Within HSE06-D3(BJ) on r²SCAN+rVV10 geometries, the GaSe/GaSe bilayer at 0° twist with its top layer translated halfway from AbbA BccB to AbbA CaaC registry (layers pressed together at 1 GPa, registry given from bottom to top, anions as capital letters) (remark: not checked against measurements; sensitive to the layer spacing, which this method didn't relax) is found to have a relative energy (enthalpy) with respect to AbbA BccB stacking of 29.32 meV per unit cell.